We ran PBEsol on r²SCAN+rVV10 geometries on a vacuum-separated HfO2 (001) slab containing 6 cation layers and constructed from the monoclinic structure (space group P21/c) (p(2×1), clean surfaces, 1 Ce on Hf sites per 53 Å², dopants in the top cation layer) (remark: not checked against measurements) and found that its ΔE_sol per Ce, C1 CeO2 → m-HfO2 is -0.406 eV per Ce and its doping-induced change in the vacuum level difference (dopant-side surface minus opposite surface) is -0.68 eV.